LuNb0.75Ta0.25O4 in C2/c, random alloy / r²SCAN / cell volume per atom: 11.8 Å³ per atom
BN0.969As0.031 in #216, random solid solution / r²SCAN / cell volume per atom: 6.1 Å³ per atom